{"compound": "zircon-type hafnium silicate", "system": "Fe substituting for Si (Fe_Si)", "method": "DFT-r2SCAN", "Bader charge of the Fe atom (defect charge +2) [e]": 1.92, "Bader charge of the Fe atom (defect charge +1) [e]": 1.89, "Bader charge of the Fe atom (defect charge 0) [e]": 1.84, "Bader charge of the Fe atom (defect charge -1) [e]": 1.77, "Bader charge of the Fe atom (defect charge -2) [e]": 1.39, "Bader charge of the Fe atom (defect charge -3) [e]": 1.04}